Simulation summary

rhombohedral Dy1 O2 Rb1 in R-3m, rhombohedral by DFT (r2SCAN) (remark: 4f moments left out) → net magnetization 0.00 Bohr magnetons per atom